First-principles data

r2SCAN+rVV10 run on (101)-oriented alpha-cristobalite SiO2 with 4.9 Q3 Si-OH surface sites per nm², band of the bend of OH bonded to Si (mixed with the Si-O stretch of OH bonded to Si; motion of the slab's own bonds; the lower in wavenumber of 2 such; one mode per cell) at the reacting site before the step Zn-O-H* + Hf(NMe2)4 → Zn-O-Hf(NMe2)3* + HNMe2 (earlier: ZnMe2 binds at O-H and loses Me as CH4, then H2O replaces the grafted group's Me with OH, releasing CH4), supercell cross-section 1.6 nm² finished: assigned motion's contribution to the vibrational band = 50 %